Calculated properties

According to HSE06 on r²SCAN geometries, the anti-phase boundary on the (110) plane in silicon carbide [F-43m] (after in-plane rigid-body translation from the ideal structure, free electron concentration 2×10²⁰ cm⁻³) (remark: not checked against measurements; the cell has little or no gap) has a fault energy per unit area of 2184 mJ/m².